DFT results

Nb (Im-3m) (under uniaxial strain of -1% in the [001] direction) was studied in SevenNet-l3i5 (machine-learned potential), where its energy relative to the unstrained cell equals 0.637 meV/atom and its uniaxial stress, positive in tension equals -1.114 GPa. Within DFT-r2SCAN, ordered CaAuAs0.5Sb0.5 (P3m1) (+3% biaxial strain parallel to (0001)) (remark: doubtful) is found to have an energy relative to the unstrained cell of 25.06 meV/atom. Ag2In2GaSn3 (C222) (+1% biaxial strain in the (100) plane) was studied in DFT-PBEsol (remark: doubtful: the k-mesh, or the interpolation on it, may be too coarse), where its energy relative to the unstrained cell equals 0.376 meV/atom and its mean in-plane stress, positive in tension equals 0.326 GPa. Ti7W5 (Cmmm) (-3% biaxial strain in the (001) plane) was studied in PET-MAD-S 1.6 (machine-learned potential), where its energy relative to the unstrained cell equals 16.72 meV/atom and its mean in-plane stress, positive in tension equals -5.749 GPa. Within MACE-MPA-0 (machine-learned potential), Ca2Co2SiN (Immm) (-1% biaxial strain parallel to (010)) is found to have an energy relative to the unstrained cell of 1.417 meV/atom and a mean in-plane stress, positive in tension of -1.429 GPa. Within PET-MAD-S 1.6+D3(BJ) (machine-learned potential), PbHg3SSe3 (P3m1) (-4.5% biaxial strain in the (0001) plane, other dimensions held) is found to have an energy relative to the unstrained cell of 37.60 meV/atom and a mean in-plane stress, positive in tension of -4.771 GPa. Ag2CuAl4 (R3m) (-2% biaxial strain in the (0001) plane) was studied in DFT-r2SCAN, where its energy relative to the unstrained cell equals 7.680 meV/atom and its mean in-plane stress, positive in tension equals -3.923 GPa. Within vdW-DF-cx, AlNbO4 (P21212) (+1% biaxial strain parallel to (100)) is found to have an energy relative to the unstrained cell of 2.167 meV/atom and a mean in-plane stress, positive in tension of 3.308 GPa. wurtzite GeC (P63mc) (-2.25% biaxial strain in the (0001) plane, other dimensions held) was studied in DFT (LDA), where its energy relative to the unstrained cell equals 21.04 meV/atom and its mean in-plane stress, positive in tension equals -13.24 GPa. Within PET-OMat-S (machine-learned potential), MoCu2B4 (Immm) (under uniaxial strain of +0.75% in the [010] direction) is found to have an energy relative to the unstrained cell of 0.386 meV/atom and a uniaxial stress, positive in tension of 1.800 GPa. Within r2SCAN+rVV10, gray As (+4.5% uniaxial deformation along [11-20], cell otherwise fixed) is found to have an energy relative to the unstrained cell of 17.77 meV/atom and a uniaxial stress, positive in tension of 5.724 GPa. ordered Zr2FePtSb0.5As1.5 (C2) (ε_biax = -4.5% in the (100) plane, all other strains zero) was studied in PET-MAD-S 1.6 (machine-learned potential), where its energy relative to the unstrained cell equals 88.82 meV/atom and its mean in-plane stress, positive in tension equals -18.64 GPa.